## orthorhombic CaTiO3 in Pnma, holes
HSE06 with spin–orbit coupling results
maximum PF/τ at room temperature: 28 ×10¹⁰ W/(m K² s)
maximum PF/τ at 600 K: 49 ×10¹⁰ W/(m K² s)
maximum PF/τ at 900 K: 58 ×10¹⁰ W/(m K² s)